## Mn5GaO8 (space group I-4m2)
DFT-r2SCAN results
ΔEf: -2.0 eV per atom

## Li9Ge2 (space group C2/m)
DFT-PBEsol results
ΔEf: -0.3 eV per atom

## LiNd2IrO6 (space group P2_1/c)
DFT-PBE results
ΔEf: -2.3 eV per atom

## LiMnPdAs (space group Cmme)
DFT-r2SCAN results
ΔEf: -0.5 eV per atom